DFT results

At the HSE06 on r2SCAN geometries level, an O atom (bonded to 1 In and 2 Ga; 3.07 Å from the defect) at interstitial H (charge -1; as H on metal; nearest metals In at 1.8 Å, In at 1.9 Å, Zn at 2.6 Å, Ga at 2.8 Å and In at 3.4 Å) in a-InGaZnO4 at a low density of 5.24 g/cm³ (remark: such values missed their lab check; a learned potential made the glass; usually not the lowest form at this charge; includes a lasting rearrangement of the glass; the sign means little, as η is near 1) shows a ¹⁷O quadrupole coupling constant (C_Q) of -5.12 MHz.